DFT results

Calculations on UPuNiPt (F-43m) with r2SCAN yield a CIELAB lightness L* of 81, a CIELAB red-green coordinate a* of 0.00, a b* (CIELAB color) of 2 and a metric chroma C*<sub>ab</sub> of 2. With r2SCAN, we obtain for Zr6AgSb2 (P-62m) a CIELAB lightness L* of 78, a CIELAB red-green coordinate a* of -2, a b* (CIELAB color) of 5 and a metric chroma C*<sub>ab</sub> of 5. With r2SCAN, we obtain for HfTiSbAs (P-3m1) a CIELAB lightness L* of 74, a CIELAB red-green coordinate a* of 3, a b* (CIELAB color) of 0.00 and a metric chroma C*<sub>ab</sub> of 3. Calculations on Sr<sub>2</sub>CaSi<sub>2</sub> (Immm) with r2SCAN yield a CIELAB lightness L* of 76, a CIELAB red-green coordinate a* of -1, a b* (CIELAB color) of 4 and a metric chroma C*<sub>ab</sub> of 4.